## InGaZnO4 (amorphous, low density, 4.75 g/cm³), In atom (neighbours O at 2.07, 2.07, 2.10, 2.13 and 2.30 Å; nearest metal Zn at 2.82 Å; 2.6 Å from the defect) at an O vacancy holding one H (charge 0; as H on metal; the missing O was bonded to 2 In, 1 Ga and 1 Zn; nearest metals Zn at 2.0 Å, Ga at 2.2 Å, In at 2.6 Å, In at 2.9 Å and Ga at 3.2 Å)
LAK on r2SCAN geometries results
remark: not checked against measurements; a learned potential made the glass; the isotropic part lacks core polarization; this form is never the stable one in HSE06
isotropic ¹¹⁵In hyperfine coupling: 305 MHz
principal ¹¹⁵In hyperfine value (smallest in size): 298 MHz
principal ¹¹⁵In hyperfine value (middle in size): 298 MHz
principal ¹¹⁵In hyperfine value (largest in size): 318 MHz